| crystal | space group | case | method | remark | WF [eV] |
|---|---|---|---|---|---|
| HfZrAg (100) | No. 107 | 8.0 Å slab | r²SCAN+D3(BJ)-ATM+SOC | - | 3.4 |
| Pd2Au3CuSn6 (10-10) | No. 164 | 10.9 Å slab | r²SCAN | - | 4.4 |
| Ca2Pd2In3 | - | (110) film, ca. 8 Å thick, in the ordered crystal's own setting, outermost Ca sites occupied by Li | r²SCAN | - | 4.0 |
| ScHfAg | - | (001) film, ~12 Å thick ({001} of the parent tetragonal lattice), outermost Sc replaced by Y | r²SCAN | - | 3.6 |
| CoNi2 | C2/c | (100) surface, 8.0 Å film | HSE06 | - | 4.3 |
| Ti5VGa6 (001) | No. 71 | 11.7 Å slab | BEEF-vdW | - | 4.2 |
| WRu5 | - | (10-10) film, approximately 8 Å in thickness, {11-20}-oriented in the parent hexagonal frame, cobalt in place of the outermost ruthenium | GGA-PBEsol | - | 4.8 |
| Ta3CSe3 | No. 148 | sheet, 2-layer | r²SCAN+D3(BJ) | - | 4.7 |
| YbCuAs2 (100) | No. 129 | 7.8 Å slab | r²SCAN+SOC | doubtful | 4.4 |
| Ca3Mg4Y2 | - | (0001) film, with a thickness of about 10 Å, orientation given in the ordered crystal's own axes | GGA-PBEsol | - | 2.6 |
| TiTaAlN (11-20) | No. 187 | 7.5 Å slab | r²SCAN+SOC | - | 3.5 |
| CoNiCu3 | R3m | (11-20) surface, 6.2 Å film | HSE06 | - | 4.2 |
| Sn3CuO4 | - | substitutional phosphorus on the oxygen site (next to 4 Sn) in a sheet, 1-in-16 replacement | LDA | - | 5.0 |
| YZnSn2 | - | (100) film, approximately 9 Å thick | HSE06 | - | 3.9 |
| HfPd2Au6 (001) | No. 12 | 12.3 Å slab | r²SCAN+SOC | - | 4.8 |
| SrZn2 (10-11) | No. 191 | 14.2 Å slab | r²SCAN | - | 2.6 |
| RbCuF3 (rubidium copper trifluoride) | - | (100) film, t ≈ 12 Å, outermost F atoms replaced with Cl | GGA-PBEsol | - | 6.7 |
| LaPdSb2 (100) | No. 129 | 4.5 Å slab | GGA-PBEsol | - | 4.1 |
| RhCoZnAl (110) | No. 216 | 4.1 Å slab | HSE12s | - | 4.4 |
| HfAgGe2 (100) | No. 129 | 9.6 Å slab | rev-vdW-DF2 | - | 4.7 |
| NbCr2Se6 | C2/m | sheet, 1 layer | HISS | doubtful: this k-mesh is coarse for a metal | 6.4 |
| HfTi2N2 | Immm | (010) surface, 8.2 Å film | HSE12s+SOC | - | 3.0 |
| monoclinic Pt3Si (110) | - | 4.5 Å slab | r²SCAN | - | 5.4 |
| ScCoGe | - | (10-10) film, with a thickness of about 11 Å, orientation given in the ordered crystal's own axes | GGA-PBEsol | - | 3.7 |